Calculated properties

glassy Ga₂O₃, O atom (bonded to 3 Ga; 3.09 Å from the defect) at an O vacancy with one H 2.5 Å away (charge -1; as H on metal; the missing O was bonded to 3 Ga; the metals nearest to the vacant site are Ga at 1.1 Å, Ga at 1.6 Å, Ga at 2.5 Å, Ga at 3.1 Å and Ga at 3.4 Å); r2SCAN (remark: not checked against measurements; a learned potential made the glass; metals trap two of the electrons; without the cell's charged background, about 0.2 eV higher per unit of positive charge; with the core hole its sign may differ); initial-state O 1s core-level shift (CLS) from the mean O binding energy in the defect-free film: 0.39 eV; change in the atom's initial-state O 1s binding energy on introducing the defect: 0.26 eV
a shorted capacitor of polar (Pca21) Hf0.5Zr0.5O2 (001) between Mo(110) electrodes, 8 cation planes thick, ordered alloy, bcc Mo strained to fit the film, single domain, polarization counted from cubic fluorite, with Ge in place of all the outermost cations at its top interface, polarized away from the top interface; PBEsol on r2SCAN+rVV10 geometries (remark: the same calculation in HSE06 missed its lab check; an interface reacted; the film became distorted at an interface); n-type SBH (polarization away from the interface): 2.38 eV; electron barrier Φe at the interface with positive bound polarization charge: 1.23 eV; EF − EV at the interface that the polarisation points away from: 1.69 eV; p-type SBH (polarization into the interface): 2.84 eV
InGaZnO4 (R3m) with V on 11.1% of the In sites (1.4×10²¹ cm⁻³), crystal with Ga and Zn in separate layers, periodic array of neutral dopants, at the undoped r2SCAN lattice, site symmetry m, no spin-orbit coupling; r2SCAN (remark: not checked against measurements; another form is close in energy, and other methods may prefer it; the relaxation didn't fully converge); total magnetic moment per dopant: 2 μB; atom-resolved magnetic moment M(V): 1.87 μB; contribution of V's neighbours to the magnetic moment: -0.06 μB
F-43m CdTe host with aluminum incorporated at 6.25% of the cadmium lattice positions (9.0×10²⁰ cm⁻³), ordered neutral dopants, r2SCAN+rVV10 lattice parameters of the pristine host, spin-orbit coupling neglected; HSE06 on r2SCAN geometries (remark: not checked against measurements); host-core-aligned shift of the valence band maximum (VBM) with doping: -0.111 eV; Bloch character retained by the valence band edge: 95 %; fraction of the valence band edge state on aluminum: 0.2 %; doping-induced conduction band edge shift (aligned at the host cores): -0.187 eV; spectral weight retained by the conduction band edge: 97 %; Al character of the CBM: 4.0 %
clean RuO₂(110), ordered monolayer of the amine C4H11N (R-NH2 → RNH2*, R = butyl), 1-molecule cell, 2.55 molecules/nm²; BEEF-vdW on rev-vdW-DF2 geometries (remark: this kind of calculation missed its lab check; r2SCAN+rVV10's magnetism here may be an artefact; such changes were mostly too negative; without spin, though the layer may be magnetic); coating-induced work function change: -1.77 eV
gas-phase abstraction Ni(Me-amd)2 + H → Ni(CH3NC(CH2)NCH3)(Me-amd) + H2, Me-amd: N,N'-dimethylacetamidinate; transition-state theory with Eckart tunneling on ωB97M-V//ωB97X-D3(BJ) (remark: not checked against measurements); log10 P_rxn (per collision, T = 100 °C, high-pressure limit): -6.4; log10 P_rxn (per collision, T = 200 °C, high-pressure limit): -5.6; log10 P_rxn (per collision, T = 300 °C, high-pressure limit): -5.0; log10 P_rxn (per collision, T = 400 °C, high-pressure limit): -4.6
flat-constrained layered hexagonal Al₀.₆₇Sc₀.₃₃N with 4.17% P substitution on the anion sublattice, 0 GPa, Al₃₂Sc₁₆P₂N₄₆ quasirandom supercell, single configuration; r2SCAN (remark: not checked against measurements); energy above the wurtzite phase: 159.3 meV per formula unit
glassy In₂O₃, In atom (bonded to 5 O; 3.90 Å from the defect) at interstitial H (charge +1; as a hydroxyl; nearest metals In at 2.4 Å, In at 2.4 Å, In at 2.5 Å, In at 2.7 Å and In at 3.5 Å); r2SCAN (remark: not checked against measurements; a learned potential made the glass; the structure isn't a minimum in HSE06; without the cell's charged background, about 0.2 eV higher per unit of positive charge; with the core hole its sign may differ); initial-state In 1s core-level shift (CLS) from the mean In binding energy in the defect-free film: 0.15 eV; change in the atom's initial-state In 1s binding energy on introducing the defect: -0.04 eV
polar orthorhombic (Pca21) HfO2 with S on 3.12% of the anion sites, stress-free, Hf32O62S2 cell, single domain, axis 1 the long one and 3 along the polarization as counted from fluorite; r2SCAN+rVV10 (remark: not checked against measurements); d33: -2.9 pm/V; d31: -1.7 pm/V; d32: -2.2 pm/V; d15: -2.0 pm/V; d24: 7.8 pm/V; d33,f of a substrate-clamped film along the c axis: -4.18 pm/V
the gas-phase reaction Mo(N(CH3)2)4 + Si(NH2)4 → Mo(N(CH3)2)3(NH2) + Si(NH2)3(N(CH3)2), second reactant: a molecular model of an amino group; surface modeled: silicon nitride; PBE0-D3(BJ)//ωB97X-D3(BJ) (remark: not checked against measurements; DFT didn't confirm the whole path); H(TS) − ΣH(isolated starting reactants) at 298 K for step 1 of 2 on the singlet path: 27.3 kJ/mol
β-Si3N4 (P63/m), Ge on Si's site next to interstitial H, net spin 1 μB at charge 0 and 0 μB at charge -1; HSE06 (remark: it has rearranged away from the named sites; one charge is never the lowest (negative U)); (0/-) defect level above the top of the valence band: 2.34 eV; (0/-) defect level below the bottom of the conduction band: 3.43 eV
ferroelectric orthorhombic HfO₂, Si-Mg pair (Si_{Hf}–Mg_{Hf}), charge -3, spin 1/2, about C1 symmetry, nucleus: Hf with 7 O at 2.08 to 2.21 Å, 3.3 Å from the atom with the most spin; r2SCAN on HSE06 geometries (remark: the electron may be partly the host's own; the isotropic part lacks core polarization); ¹⁷⁷Hf Fermi contact hyperfine interaction: 8.15 MHz; axial part (A∥ − A_iso)/2 of the ¹⁷⁷Hf hyperfine tensor: 0.61 MHz